First-principles data

ordered Hf₀.₅Ti₀.₅Si (#31) / r²SCAN / interband ε2 (3 eV): 13 / interband ε2 (5 eV): 12
Zr₂IrSi₂ (zirconium iridium silicide) (#127) / r²SCAN / interband ε2 (3 eV): 20 / interband ε2 (5 eV): 10
CrRh₂O₆ (chromium rhodium oxide) (#136) / r²SCAN / interband ε2 (3 eV): 9.6 / interband ε2 (5 eV): 8.3
MgSb3 (Pmm2) / r²SCAN+rVV10 / interband ε2 (3 eV): 16 / interband ε2 (5 eV): 8.9
La₂AuGa₃Al₄ intermetallic (#115) / r²SCAN / interband ε2 (3 eV): 20 / interband ε2 (5 eV): 7.1
MoRhPdPt intermetallic (#99) / r²SCAN / interband ε2 (0.5 eV): 107 / interband ε2 (0.75 eV): 73 / interband ε2 (1 eV): 50 / interband ε2 (1.25 eV): 44 / interband ε2 (1.5 eV): 37 / interband ε2 (2 eV): 36
MnFe₂CuN (manganese iron copper nitride) (#123) / r²SCAN / interband ε2 (0.5 eV): 40 / interband ε2 (0.75 eV): 23 / interband ε2 (1 eV): 22 / interband ε2 (1.25 eV): 20 / interband ε2 (1.5 eV): 17 / interband ε2 (2 eV): 18
LaSc₅Ru₆ intermetallic (#71) / r²SCAN / interband ε2 (0.5 eV): 97 / interband ε2 (0.75 eV): 77 / interband ε2 (1 eV): 41 / interband ε2 (1.25 eV): 25 / interband ε2 (1.5 eV): 16 / interband ε2 (2 eV): 16
NbPd₆In intermetallic (#123) / r²SCAN / interband ε2 (0.5 eV): 16 / interband ε2 (0.75 eV): 37 / interband ε2 (1 eV): 55 / interband ε2 (1.25 eV): 47 / interband ε2 (1.5 eV): 51 / interband ε2 (2 eV): 42
BaZnGa₂ intermetallic (#166) / r²SCAN / interband ε2 (3 eV): 15 / interband ε2 (5 eV): 5.0
Co₂NiPd intermetallic (#129) / r²SCAN / interband ε2 (3 eV): 13 / interband ε2 (5 eV): 4.4
YRhIrB₂ (yttrium rhodium iridium boride) (#119) / r²SCAN / interband ε2 (0.5 eV): 15 / interband ε2 (0.75 eV): 16 / interband ε2 (1 eV): 18 / interband ε2 (1.25 eV): 14 / interband ε2 (1.5 eV): 11 / interband ε2 (2 eV): 14
Heusler Pd₂SnTm / r²SCAN / interband ε2 (0.5 eV): 36 / interband ε2 (0.75 eV): 35 / interband ε2 (1 eV): 22 / interband ε2 (1.25 eV): 12 / interband ε2 (1.5 eV): 32 / interband ε2 (2 eV): 14
Sr2Pt2Si (C2/c) / r²SCAN / interband ε2 (0.5 eV): 37 / interband ε2 (0.75 eV): 29 / interband ε2 (1 eV): 23 / interband ε2 (1.25 eV): 18 / interband ε2 (1.5 eV): 13 / interband ε2 (2 eV): 15
NbVMn₂ intermetallic (#51) / r²SCAN / interband ε2 (3 eV): 23 / interband ε2 (5 eV): 11
Ta₆Mo₅Sn intermetallic (#71) / r²SCAN / interband ε2 (3 eV): 22 / interband ε2 (5 eV): 17
Ca2LaY (P4mm) / r²SCAN / interband ε2 (3 eV): 4.3 / interband ε2 (5 eV): 2.3
Sr₂IrZn₃Ga₄ intermetallic (#115) / r²SCAN / interband ε2 (0.5 eV): 71 / interband ε2 (0.75 eV): 44 / interband ε2 (1 eV): 38 / interband ε2 (1.25 eV): 25 / interband ε2 (1.5 eV): 30 / interband ε2 (2 eV): 12
Y₂RuZn₂ intermetallic (#71) / r²SCAN / interband ε2 (0.5 eV): 63 / interband ε2 (0.75 eV): 48 / interband ε2 (1 eV): 31 / interband ε2 (1.25 eV): 22 / interband ε2 (1.5 eV): 21 / interband ε2 (2 eV): 16
MgPd₂Al₂ intermetallic (#164) / r²SCAN / interband ε2 (3 eV): 7.7 / interband ε2 (5 eV): 4.9
Hf₄GaC₃ (hafnium gallium carbide) (#194) / r²SCAN / interband ε2 (0.5 eV): 33 / interband ε2 (0.75 eV): 25 / interband ε2 (1 eV): 20 / interband ε2 (1.25 eV): 21 / interband ε2 (1.5 eV): 20 / interband ε2 (2 eV): 22
CoIrPd (Pmmn) / r²SCAN / interband ε2 (3 eV): 15 / interband ε2 (5 eV): 5.8
La₃Ni₄Al₇ intermetallic (#12) / r²SCAN / interband ε2 (3 eV): 14 / interband ε2 (5 eV): 8.9
Th (#229) / r²SCAN / interband ε2 (3 eV): 13 / interband ε2 (5 eV): 3.4
Ac₂IrHg intermetallic (#166) / r²SCAN / interband ε2 (0.5 eV): 43 / interband ε2 (0.75 eV): 52 / interband ε2 (1 eV): 45 / interband ε2 (1.25 eV): 32 / interband ε2 (1.5 eV): 25 / interband ε2 (2 eV): 16
Sr₃Pd₂As₄ (strontium palladium arsenide) (#12) / r²SCAN / interband ε2 (0.5 eV): 9.5 / interband ε2 (0.75 eV): 3.9 / interband ε2 (1 eV): 4.7 / interband ε2 (1.25 eV): 5.2 / interband ε2 (1.5 eV): 5.6 / interband ε2 (2 eV): 14
Pd₃PtBi₄ intermetallic (#8) / r²SCAN / interband ε2 (3 eV): 14 / interband ε2 (5 eV): 7.9
Sc₄SnTe₃ (scandium tin telluride) (#139) / r²SCAN+rVV10 / interband ε2 (3 eV): 8.7 / interband ε2 (5 eV): 7.9
Hf2Zn3Al (Pmm2) / r²SCAN / interband ε2 (3 eV): 13 / interband ε2 (5 eV): 12
GeLa₂P₃Pt₄ (#115) / r²SCAN / interband ε2 (0.5 eV): 34 / interband ε2 (0.75 eV): 29 / interband ε2 (1 eV): 22 / interband ε2 (1.25 eV): 18 / interband ε2 (1.5 eV): 14 / interband ε2 (2 eV): 14
LaTi₂Co₂ intermetallic (#139) / r²SCAN / interband ε2 (0.5 eV): 56 / interband ε2 (0.75 eV): 38 / interband ε2 (1 eV): 35 / interband ε2 (1.25 eV): 32 / interband ε2 (1.5 eV): 34 / interband ε2 (2 eV): 25
Ca₂Ag₂In intermetallic (#71) / r²SCAN / interband ε2 (0.5 eV): 55 / interband ε2 (0.75 eV): 66 / interband ε2 (1 eV): 41 / interband ε2 (1.25 eV): 41 / interband ε2 (1.5 eV): 20 / interband ε2 (2 eV): 8.8